DFT results

pair of neutral Be and Kr atoms in vacuum, most stable electronic state found, E = 0 for the dissociated atoms by scalar-relativistic LDA (remark: not checked against measurements) => interaction energy at a separation of 0.1 Å 10002.9 eV, interaction energy at a separation of 0.125 Å 6926.1 eV, interaction energy at a separation of 0.15 Å 5006.0 eV, interaction energy at a separation of 0.2 Å 2870.1 eV, interaction energy at a separation of 0.25 Å 1821.3 eV, interaction energy at a separation of 0.3 Å 1249.1 eV
the transition state of the gas-phase insertion SiCl(CH3)3 + SiH2 → CH3SiH2SiCl(CH3)CH3, singlet path by ωB97X-D3(BJ) => breaking Si–C bond length 2.14 angstrom, Mayer bond order of the scissile silicon–carbon bond 0.60, length of the forming Si–Si bond 2.34 angstrom, MBO of the forming Si–Si bond 0.82, length of the developing silicon–carbon bond 2.16 angstrom, Mayer bond order of the incipient Si···C bond 0.60
amorphous-phase InGaZnO4, Ga atom (bonded to 4 O at 1.84 to 1.88 Å), pristine structure from quench run 5 by r²SCAN with semicore states (remark: such values missed their lab check; a learned potential made the glass) => quadrupole interaction constant C_Q of the ⁷¹Ga nucleus 10.1 MHz
the gas-phase ion-pair formation e⁻ + BOF → BF⁺ + O⁻ + e⁻ by ωB97M-V//ωB97X-D3(BJ) (remark: not checked against measurements) => thermodynamic energy threshold E_thr at 0 K 16.97 eV
reaction of Si(NH2)3-NHSiH3 (SiN cluster model) with liquid water to break the Si-N bond, associative reaction in pure water with 3 more waters included explicitly by r²SCAN-D4/SMD//B3LYP-D4 (remark: this method missed its lab check) => ΔG(TS4) vs. separated reactants (Si–N cleavage, 25 °C) 14.1 kJ/mol, product-complex free energy at 25 °C, referenced to the free reactants -55.0 kJ/mol
clean (110) surface of molybdenum, O atom (in C5O5W; bonded to C; one of 2 alike) of the adsorbed product of the step W(CO)6 → W(CO)5* + CO*, adsorption density 0.89 nm⁻² by r²SCAN on r²SCAN+rVV10 geometries (remark: the product may have lower forms) => Q_Bader of O (ground state) -1.13 e, QTAIM charge of O in the presence of the core hole, including the hole's charge -0.73 e, adsorbate Bader electron gain in the core-hole state (overstates charge transfer) 0.93
Ge (Fd-3m) with B on 0.463% of the Ge sites (2.0×10²⁰ cm⁻³), periodic array of neutral dopants, at the undoped r2SCAN lattice, no spin-orbit coupling, conduction band edge taken at L by LAK on r²SCAN geometries (remark: not checked against measurements) => Fermi level depth below the valence band maximum (undoped host, rigid-band approximation, same hole concentration) 0.150 eV, density of states at the Fermi energy for a rigid-band model of the pristine host with equal hole density 2.1e+21 per eV per cm³
diamond-cubic germanium, nitrogen–silicon defect pair (N_Ge–Si_Ge), at the measured lattice, charge 0, Cs symmetry, local vibrational mode: the 3rd highest of 5, mainly a stretch of Ge-Si by r2SCAN => harmonic wavenumber shift Δν for ¹⁵N-for-¹⁴N substitution at the defect's nitrogen atom -0.6 cm-1, harmonic vibrational frequency shift on substituting ³⁰Si for the defect's ²⁸Si -9.6 cm-1
splitting of a free HN3 molecule into neutral NNN and H fragments, parent molecule: hydrazoic acid by B2GP-PLYP-D3(BJ)//ωB97X-D3(BJ) (remark: not checked against measurements) => ΔE_diss(0 K) 3.83 eV
Ge–Si bond oxidation by H2O2 in aqueous solution for the Ge(OSiH3)3-SiH3 cluster model of SiGe beneath its native oxide, microsolvated by 3 additional H2O, c(etchant) = 1 mol/L, oxidation in multiple steps by ωB97M-V/SMD//B3LYP-D4 (remark: this method missed its lab check) => ΔE_elec of the reactant complex vs. separated reactants -38.2 kJ/mol, electronic energy of the first transition structure (Si–O formation accompanied by H transfer) measured from the reactants at infinite separation -0.7 kJ/mol, electronic energy of the first intermediate relative to the separated reactants (with the bond whole) -2.2 kJ/mol, ΔE_elec of the Ge–Si bond-breaking transition state TS2 vs. separated reactants 17.9 kJ/mol, electronic energy of the second intermediate relative to the separated reactants (with the bond broken and nothing in its place) -59.7 kJ/mol, electronic energy of the third transition state relative to the separated reactants (Ge-O forms, O-O breaks and H transfer) 0.6 kJ/mol
an isolated pair of neutral Hf and Ir atoms, lowest electronic state found by scalar-relativistic r²SCAN => energy of the highest occupied orbital at an internuclear distance of 1 Å -3.54 eV, energy of the highest occupied orbital at an internuclear distance of 1.1 Å -3.42 eV, energy of the highest occupied orbital at an internuclear distance of 1.2 Å -3.28 eV, energy of the highest occupied orbital at an internuclear distance of 1.3 Å -3.45 eV, energy of the highest occupied orbital at an internuclear distance of 1.4 Å -3.50 eV, energy of the highest occupied orbital at an internuclear distance of 1.5 Å -3.55 eV
zinc-blende boron phosphide [F-43m, no. 216], germanium-on-boron substitution (Ge_B), N_defect = 1e20 cm^-3, charge state +1, free-carrier scattering omitted by r²SCAN + T-matrix and Boltzmann transport (remark: this method missed its lab check on dopants that give free carriers) => mode-averaged phonon-defect scattering rate at ν = 1.5 THz 0.17 ns⁻¹, mode-averaged phonon-defect scattering rate at ν = 2 THz 0.60 ns⁻¹, mode-averaged phonon-defect scattering rate at ν = 3 THz 4.9 ns⁻¹, mode-averaged phonon-defect scattering rate at ν = 4 THz 43 ns⁻¹, mode-averaged phonon-defect scattering rate at ν = 6 THz 150 ns⁻¹, mode-averaged phonon-defect scattering rate at ν = 8 THz 99 ns⁻¹